Formula; Symmetry; System; Theory; Remark; Result
hafnium zirconate; Cmmm; Ce-on-Zr substitution; r²SCAN; this charge state isn't settled; "Ce–O nearest-neighbour bond length for charge +1 2.16 Å; Δr(Ce) from the lattice site, q = +1 0.18 Å"
tetragonal perovskite lead(II) titanate; -; Ce-on-Ti substitution; r²SCAN; -; "Ce–O nearest-neighbour bond length for charge +2 2.16 Å; Δr(Ce) from the lattice site, q = +2 0.04 Å; Ce–O nearest-neighbour bond length for charge -1 2.16 Å; Δr(Ce) from the lattice site, q = -1 0.14 Å"